DFT results

With PBEsol, we obtain for MgCdIn4O8 (F-43m) (remark: doubtful: it includes the strain energy of another functional's geometry) a MgIn₂O₄–CdIn₂O₄ mixing energy (Fd3̄m endmembers as reference) of 7.803 meV atom⁻¹.